With HSE06, we obtain for Pd3Co3Fe2 (P-1, no. 2) a calculated band gap of 0.00 eV. With r2SCAN+rVV10, we obtain for NiFe2Mn (P3m1, no. 156) a calculated band gap of 0.00 eV. With r²SCAN, we obtain for Ir8ReMn (P4/m, no. 83) a calculated band gap of 0.00 eV. Calculations on PdTa (P4/nmm, no. 129) with AM05 yield a calculated band gap of 0.00 eV.